Computed values

[OFR2] La2Ni4Al3Si (space group P-4m2) (remark: doubtful: it includes the strain energy of another functional's geometry): E_form = -0.58 eV/atom
[vdW-DF] rock-salt ScN (space group Fm-3m): E_form = -2.22 eV/atom [lab value: formation enthalpy -75 kcal/mol (298 K)]
[r2SCAN+rVV10] Cu2SnC2 (space group Imm2): E_form = 1.05 eV/atom
[DFT-HSE06] SrRuS3 (space group Pnma) (remark: doubtful): E_form = -0.92 eV/atom
[BEEF-vdW] Sc4GeSe3 (space group P2/c) (remark: doubtful: it includes the strain energy of another functional's geometry): E_form = -1.43 eV/atom
[DFT-r2SCAN] Hf3Co2Li3 (space group P-62m): E_form = 0.01 eV/atom
[WC] MgCu2SiSSe3 (space group Cm) (remark: doubtful: it includes the strain energy of another functional's geometry): E_form = -0.53 eV/atom
[PET-OMat-S (machine-learned potential)] LaFeAl4 (space group Pmma): E_form = -0.44 eV/atom
[DFT-PBEsol] Mg2TaSe3 (space group P-3m1): E_form = -0.76 eV/atom
[DFT-r2SCAN] Mn4CuC2As (space group P-6m2): E_form = -0.02 eV/atom
[DFT-PBEsol] V4Ir4Zn3Cu (space group I4mm): E_form = -0.35 eV/atom
[PET-MAD-S 1.6 (machine-learned potential)] Sr2Zn3Ge5 (space group P-4m2): E_form = -0.28 eV/atom
[DFT-r2SCAN] ordered NaBr0.5I0.5 (space group Imma): E_form = -1.74 eV/atom
[WC] NbWAgCu (space group Pmm2) (remark: doubtful: it includes the strain energy of another functional's geometry): E_form = 0.38 eV/atom
[DFT-PBEsol] ordered Cd0.5Hg0.5Se0.25Te0.75 (space group R-3m): E_form = -0.16 eV/atom
[DFT-r2SCAN] ZrTa2Fe3 (space group P4/mmm), moments aligned ferromagnetically: E_form = -0.05 eV/atom
[DFT-r2SCAN] KLiInAs (space group R3m): E_form = -0.53 eV/atom
[PET-OMat-S (machine-learned potential)] TiFe2Si3 (space group Cmmm): E_form = -0.32 eV/atom
[DFT-HSE06] TaMoSi2C4 (space group P3m1) (remark: doubtful: it includes the strain energy of another functional's geometry): E_form = 0.13 eV/atom
[DFT-PBEsol] UPb (space group P4/mmm): E_form = 0.45 eV/atom [lab value: UPb (phase not stated): formation enthalpy -37.6 kJ/mol, or -0.195 eV/atom (298 K)]
[PET-MAD-S 1.6+D3(BJ) (machine-learned potential)] NaH2I (space group P21/m) (remark: doubtful): E_form = -0.79 eV/atom
[DFT (LDA)] SrPb2Sb2 (space group R-3m): E_form = -0.46 eV/atom
[DFT (LDA)] Cd2Pb2SeTe3 (space group Fmm2) (remark: doubtful: it includes the strain energy of another functional's geometry): E_form = -0.18 eV/atom
[RPA@r2SCAN] CrNb9 (space group P4/mmm): E_form = 0.04 eV/atom
[DFT-r2SCAN] Cu2CdSiSe4 (space group I-42m): E_form = -0.48 eV/atom
[DFT-PBEsol] InGa5P6 (space group Pmm2): E_form = -0.36 eV/atom
[DFT-HSE06] Ta6InBi (space group Pm-3) (remark: doubtful: it includes the strain energy of another functional's geometry): E_form = 0.07 eV/atom
[DFT (LDA)] Ir7In (space group Fm-3m) (remark: doubtful: it includes the strain energy of another functional's geometry): E_form = 0.07 eV/atom
[DFT-PBEsol] Mo2C (space group Pnma): E_form = -0.18 eV/atom [lab value: Mo2C (phase not stated): formation enthalpy -11 kcal/mol (298 K, combustion calorimetry)]
[WC] SnHg3Se2Te2 (space group Cmm2) (remark: doubtful: it relaxed to a cell whose proportions differ from the given one's by over 8%): E_form = -0.18 eV/atom
[mBEEF] Fe6Co2PtNi (space group P4mm) (remark: doubtful: it includes the strain energy of another functional's geometry): E_form = -0.19 eV/atom
[RPA@PBEsol] VCrB4 (space group Pmma) (remark: doubtful: it includes the strain energy of another functional's geometry): E_form = -0.51 eV/atom